First-principles data

1. ScC (space group Pnma), (001) surface, ending in Sc over 2 C, Sc and Sc: r2SCAN perpendicular relaxation of the outermost scandium atoms away from the slab's central plane -0.09 Å
2. SrZnPF (space group P4/nmm), V_Zn center, optimal growth conditions for forming the defect: r²SCAN with HSE06 band edges (remark: further charges may be stable) midgap formation energy 0.66 eV